Simulation summary

compound, symmetry, functional, elastic constant C13 [GPa], elastic constant C33 [GPa], elastic constant C44 [GPa], Poisson's ratio (Hill average), longitudinal speed of sound in a polycrystal [km/s], transverse speed of sound in a polycrystal [km/s]
AuCs2F, "R-3m, #166", vdW-DF2, 16.78, 30.81, 13.72, 0.340, 2.353, 1.159